Task: estimate the r²SCAN result for Sn23O44 in P2/m.
Answer: density 6.71 g/cm³, energy above competing phases 9 meV/atom and cohesive energy 4.82 eV/atom

Task: estimate the r²SCAN result for Ca4PtO6 in R-3c.
Answer: density 5.34 g/cm³ and cohesive energy 5.40 eV/atom

Q: What does r²SCAN+rVV10 give for RuRh3In4 in Im-3m?
A: The density is 11.13 g/cm³, the energy above competing phases is 1 meV/atom, the cohesive energy is 4.79 eV/atom and the states at Fermi level is 0.16 per eV per atom.

Q: What does r²SCAN+rVV10 give for CsNaY3(O2)F9 in Ama2?
A: The density is 4.18 g/cm³ and the cohesive energy is 5.56 eV/atom.

Task: estimate the r²SCAN result for AuBr (gold monobromide) in P4/nmm.
Answer: density 8.58 g/cm³, energy above competing phases 258 meV/atom and cohesive energy 2.29 eV/atom
Experimentally, AuBr (phase not stated) has a density of 7.9 g/cm³ and a cohesive energy of 494 kJ/mol (heats of formation).

Task: estimate the r²SCAN result for FeCoPt in I4mm.
Answer: density 13.27 g/cm³, energy above competing phases 64 meV/atom, cohesive energy 5.23 eV/atom and states at Fermi level 0.54 per eV per atom

Q: What does r²SCAN give for Be2SiO4 in I-42d?
A: The density is 3.22 g/cm³, the energy above competing phases is 75 meV/atom and the cohesive energy is 6.31 eV/atom.
Experiment gives Be2SiO4 (phenazite, R-3) a density of 3 g/cm³ (298 K).

Q: What does r²SCAN+rVV10 give for Rb16Th8Se25 in P1?
A: The density is 5.15 g/cm³, the energy above competing phases is 18 meV/atom and the cohesive energy is 4.46 eV/atom.